DFT results

| Formula | Symmetry | System | Theory | Result | measured |
|---|---|---|---|---|---|
| 1T-SnSSe | - | nanosheet, 4L | PBE+D3(BJ) | orientationally averaged effective hole mass (harmonic average) 0.423 m₀ | - |
| silver bismuth sulfide | R3̄m | (112̄0) face, 4.0-Å-thick slab | DFT-PBE | computed energy band gap 1.36 eV | bulk AgBiS2 (phase not stated): band gap = 0.9 eV (reflectivity) |